DFT results

r2SCAN meta-GGA run on V-Mo-Fe compound V5Mo4Fe [P4/mmm] finished: states at the Fermi level per eV per atom of its element (V 3d) = 0.51, states at the Fermi level per eV per atom of its element (Mo 4d) = 0.38, states at the Fermi level per eV per atom of its element (Fe 3d) = 0.31
r2SCAN meta-GGA run on Y-Mg-Rh-Ga compound Y3Mg3RhGa2 [P-62m] finished: states at the Fermi level per eV per atom of its element (Y 4d) = 1.12, states at the Fermi level per eV per atom of its element (Rh 4d) = 0.38, states at the Fermi level per eV per atom of its element (Ga 4s) = 0.014, states at the Fermi level per eV per atom of its element (Ga 4p) = 0.62